With hybrid DFT (HSE06), we obtain for RbAgZnO2 [I4mm, No. 107] a computed smallest direct gap of 1.381 eV.

Calculations on ScInAlN3 [P3m1] with OFR2 yield a volume of 11 Å³/atom.

Calculations on Ba2SbAsO6 [Fm-3m, No. 225] with DFT (PBEsol) yield a volume of 14 Å³/atom.

Calculations on RbLi2P [R-3m] with WC (remark: without LO-TO splitting) yield a top optical phonon of 469 cm-1.

Calculations on Mo2Ru4AgAl [R-3m, No. 166] (-1.2% axial strain in the [0001] direction) with DFT (PBEsol) yield a density of states within about 0.2 eV of the Fermi level of 0.355 states/eV per atom, an energy relative to the unstrained cell of 2.040 meV/atom and a uniaxial stress, positive in tension of -3.831 GPa.

With WC, we obtain for KLaTe2 [R3m, No. 160] (remark: doubtful: it includes the strain energy of another functional's geometry) an energy of formation of -1.4 eV/atom.

With MACE-MPA-0 (machine-learned potential), we obtain for LiAgTa2O6 [R3, No. 146] a volume of 12 Å³/atom.

With DFT (r2SCAN), we obtain for Sc3Zn2Ga [P-3m1, No. 164] (biaxially strained by -1.6% in the (0001) plane) a strain normal to the (0001) plane of 0.601 %.

Calculations on Sc2InAlN4 [P3m1, No. 156] with DFT (r2SCAN) yield a hole mass (harmonic mean over directions) of 0.632 m_e.

Calculations on ZnTe [P6_422, No. 181] (+0.75% axial strain in the [0001] direction) with DFT (PBEsol) yield a lowest optical phonon at the zone centre (negative if imaginary) of 43.29 cm⁻¹.

Calculations on Sr2CdSb2 [Cmc2_1, No. 36] (-1% axial strain in the [001] direction) with LAK yield a computed band gap of 1.1 eV.

With r²SCAN+D4, we obtain for Cs2AlCl5 [I4mm, No. 107] a mean electron mass of 0.60 m_e.